optB88-vdW//rev-vdW-DF2 predicts that the decomposition of adsorbed SiH3N(C(CH3)(NCH3))(CH3) to adsorbed N,N'-dimethylacetamidinate and adsorbed SiH3 over Ru(10-15) (Me-amd: N,N'-dimethylacetamidinate) (remark: not checked against measurements) has a ΔE_rxn (species adsorbed separately) of -0.26 eV.